Simulation summary

r2SCAN predicts that the tetragonal MnFe5Al2(210) surface (P-4m2, tetragonal) has an E_vac − E_F of 4.20 eV.

r2SCAN predicts that the tetragonal PrNi2Sb2(103) surface (P4/nmm, tetragonal) (no spin) has an E_vac − E_F of 4.09 eV.

r2SCAN predicts that the cubic HfMo2(100) surface (Fd-3m, cubic) has an E_vac − E_F of 3.79 eV.

PBEsol predicts that the hexagonal Zr4PbB2N2(0001) surface (P-6m2, hexagonal) has an E_vac − E_F of 4.54 eV.

r2SCAN gives the hexagonal SmPt4B(10-12) surface (P6/mmm, hexagonal) an E_vac − E_F of 4.56 eV.

r2SCAN predicts that the tetragonal La3BeN3(110) surface (P4/mmm, tetragonal) has an E_vac − E_F of 1.84 eV.

r2SCAN gives the (112) surface of LaCuSb2 (P4/nmm) an E_vac − E_F of 4.11 eV.

r2SCAN gives the (0001) surface of Zr2BS (P63/mmc) an E_vac − E_F of 4.84 eV.

r2SCAN predicts that the cubic Sc3ZnC(310) surface (Pm-3m, cubic) has an E_vac − E_F of 3.18 eV.

PBEsol gives the orthorhombic TaPt(111) surface (Pmma, orthorhombic) an E_vac − E_F of 4.62 eV.

r2SCAN predicts that the monoclinic Hf26N35(001) surface (C2/m, monoclinic) has an E_vac − E_F of 5.33 eV.

r2SCAN gives the hexagonal Ti4CuO2(10-11) surface (P6_3/mmc, hexagonal) an E_vac − E_F of 3.67 eV.

r2SCAN predicts that the (101) surface of Sc3Hf2N4 (C2/m) has an E_vac − E_F of 2.90 eV.

r2SCAN gives the trigonal Fe2Rh3Al(01-12) surface (P-3m1, trigonal) an E_vac − E_F of 4.78 eV.

r2SCAN gives the full-Heusler Ru2HfSn(100) surface an E_vac − E_F of 3.48 eV.

r2SCAN predicts that the (10-11) surface of AcSn3 (R-3m) has an E_vac − E_F of 3.07 eV.